Simulation summary

hexagonal cobalt (space group P6₃/mmc), in shear on (0001) along [2-1-10], other stresses relaxed by PBEsol (remark: past the first instability in PBEsol) => interatomic distance of the Co-Co neighbours stretched most by the load at 12.2% strain in shear 2.604 Å, interatomic distance of the Co-Co neighbours stretched most by the load at 14% strain in shear 2.632 Å, interatomic distance of the Co-Co neighbours stretched most by the load at 14.9% strain in shear 2.646 Å, interatomic distance of the Co-Co neighbours stretched most by the load at 16.2% strain in shear 2.669 Å, interatomic distance of the Co-Co neighbours stretched most by the load at 17.5% strain in shear 2.691 Å